Simulation summary

We ran PBE on a sheet of ordered TiS1.5Se0.5 (in the Hf2S3Se lattice) and found that its electron affinity is 5.5 eV.

We ran PBE on a sheet of Sb2Te2Se (strained +1% along both in-plane axes) and found that its electron affinity is 4.2 eV.

We ran LDA on a sheet of germanium selenide (GeSe) (in-plane uniaxial ε = +1%, ⊥ shortest lattice translation) and found that its electron affinity is 3.7 eV.

We ran LDA on a sheet of HfZrN2Cl2 and found that its electron affinity is 4.7 eV.

We ran TPSS on a sheet of germanium monoxide (GeO) and found that its electron affinity is 2.5 eV.

When a sheet of magnesium chloride (MgCl2) is calculated with PBE, the electron affinity is 2.3 eV.

We ran PBE on a sheet of vanadium pentoxide (V2O5) and found that its electron affinity is 6.7 eV.

We ran HSE06@PBE on a sheet of NbReS4 and found that its electron affinity is 4.1 eV.

We ran PBEsol on a sheet of Mo3S5Te (strained +1% along both in-plane axes) (remark: doubtful) and found that its electron affinity is 3.7 eV.

We ran PBE+U on a sheet of AlOCl and found that its electron affinity is 1.9 eV.

When a sheet of Cd2ZnCl6 (+1.2% biaxial strain in its plane) is calculated with WC, the electron affinity is 3.8 eV.

When a sheet of antimony telluride (Sb2Te3) is calculated with PBEsol, the electron affinity is 4.3 eV.

We ran LDA on a sheet of molybdenum ditelluride (MoTe2) and found that its electron affinity is 3.9 eV.

When a sheet of bismuth sulfide (Bi2S3) is calculated with LDA, the electron affinity is 5.5 eV.

When a sheet of chromium tribromide (CrBr3) is calculated with HSE06, the electron affinity is 4.6 eV.

We ran r²SCAN on a sheet of HfSn3Se6S2 and found that its electron affinity is 5.8 eV.

We ran HSE06 on a sheet of ZrSnS4 (in-plane uniaxial ε = -1%, ⊥ shortest lattice translation) and found that its electron affinity is 6.1 eV.

We ran r²SCAN on a sheet of Sn3PbS2Se2 (+4.5% biaxial strain in its plane) (remark: doubtful) and found that its electron affinity is 3.1 eV.

When a sheet of cadmium fluoride (CdF2) is calculated with r²SCAN, the electron affinity is 4.6 eV.

When a sheet of WSe2 (+4% biaxial strain in its plane) is calculated with PBE, the electron affinity is 4.1 eV.

We ran PBE0@PBE on a sheet of molybdenum diselenide (MoSe2) (strained +3% along both in-plane axes) and found that its electron affinity is 3.5 eV.

We ran PBE on a sheet of indium monotelluride (InTe) (in the InSe lattice) and found that its electron affinity is 3.4 eV.

We ran HSEsol on a sheet of WSSe (remark: doubtful) and found that its electron affinity is 4.0 eV.

When a sheet of ordered Mo0.25W0.75Se2 (strained +2% along both in-plane axes) is calculated with PBE, the electron affinity is 4.0 eV.